## Al3Ti (titanium trialuminide) (space group I4/mmm), isolated 2.28 nm thick (112) slab, D022 structure, 10 atomic layers
r2SCAN meta-GGA results
remark: not checked against measurements; magnetic here, unlike the bulk, perhaps spuriously
per-atom excess energy E_exc vs. bulk (0 K): 0.139 eV/atom
excess energy normalized by the nominal surface area at 0 K: 1.62 J/m^2

## Re (rhenium) (space group P6_3/mmc), isolated 1.12 nm thick (0001) slab, 5 atomic layers
PBEsol on rescaled r2SCAN geometries results
remark: not checked against measurements
per-atom excess energy E_exc vs. bulk (0 K): 0.497 eV/atom
excess energy normalized by the nominal surface area at 0 K: 3.04 J/m^2

## TaN (tantalum(III) nitride) (space group Fm-3m), free-standing [100] NW (diameter 0.74 nm), 18 atoms per repeat, as Ta9N9
PBEsol on rescaled r2SCAN geometries results
remark: not checked against measurements
per-atom excess energy E_exc vs. bulk (0 K): 0.669 eV/atom
excess energy normalized by the nominal surface area at 0 K: 1.90 J/m^2

## AuAl2 (space group Fm-3m), free-standing 1.7 nm thick (100) film, 11 atomic layers, both faces Al-terminated
PBEsol on rescaled r2SCAN geometries results
remark: not checked against measurements
excess energy with respect to bulk at 0 K with metallic aluminum as the reference for surplus atoms: 0.217 eV/atom
nominal-area surface energy γ (0 K, excess atoms at the chemical potential of bulk Al metal): 1.64 J/m^2

## Ta2Si (ditantalum silicide) (space group I4/mcm), free-standing [110] NW (diameter 0.48 nm), 10 atoms per repeat, as Ta6Si4
r2SCAN meta-GGA results
remark: not checked against measurements; magnetic here, unlike the bulk, perhaps spuriously
energy per atom relative to the bulk crystal at 0 K (excess atoms referenced to diamond-structure Si): 2.156 eV/atom
nominal-area surface energy γ (0 K, excess atoms at the chemical potential of bulk Si in the diamond structure): 2.60 J/m^2

## HfSi2 (hafnium disilicide) (space group Cmcm), free-standing [100] NW (diameter 1.48 nm), 39 atoms per repeat, as Hf13Si26
PBEsol on rescaled r2SCAN geometries results
remark: not checked against measurements; partly reconstructed from the ideal cut
per-atom excess energy E_exc vs. bulk (0 K): 0.527 eV/atom
excess energy normalized by the nominal surface area at 0 K: 1.96 J/m^2

## Ni (space group Fm-3m), free-standing 0.87 nm diameter [110] nanowire, 14 atoms per repeat
r2SCAN on rescaled PBEsol geometries results
remark: not checked against measurements
per-atom excess energy E_exc vs. bulk (0 K): 0.745 eV/atom
excess energy normalized by the nominal surface area at 0 K: 2.48 J/m^2

## Al3Ir (space group P6_3/mmc), isolated 1.2 nm thick (10-10) slab, 10 atomic layers, both faces Al-terminated
r2SCAN meta-GGA results
remark: not checked against measurements; partly reconstructed from the ideal cut
excess energy with respect to bulk at 0 K with metallic aluminum as the reference for surplus atoms: 0.246 eV/atom
nominal-area surface energy γ (0 K, excess atoms at the chemical potential of bulk Al metal): 1.55 J/m^2